Computed values

Task: estimate the BEEF-vdW, on RPBE's structures result for the (112) surface of Rh15IrAs8 (P-42m) (slab: large).
Answer: E_ads(H) from BEEF-vdW -0.34 eV, E_ads(S) from BEEF-vdW -0.84 eV and ΔE_H* − ΔE_S* from BEEF-vdW 0.50 eV

Q: What does BEEF-vdW, on RPBE's structures give for orthorhombic LaNi₄Ga(010) (Cmmm, #65) (slab: large)?
A: The E_ads(H) from BEEF-vdW is -0.45 eV, the E_ads(N) from BEEF-vdW is -0.44 eV and the ΔE_H* − ΔE_N* from BEEF-vdW is -0.01 eV.